First-principles data

DFT-HSE06 run on wurtzite AlN (space group P63mc), Li on Al's site finished: minimum Li–N interatomic distance in charge state +4 = 1.89 Å, displacement of Li from the lattice site in charge state +4 = 1.40 Å, minimum Li–N interatomic distance in charge state 0 = 1.88 Å, displacement of Li from the lattice site in charge state 0 = 0.20 Å, minimum Li–N interatomic distance in charge state -1 = 1.95 Å, displacement of Li from the lattice site in charge state -1 = 0.17 Å